- Be13C5N2 (space group R3m): r2SCAN formation energy per atom -0.47 eV atom⁻¹
- V9CoAl2 (space group P-3c1, trigonal): r2SCAN formation energy per atom -0.16 eV atom⁻¹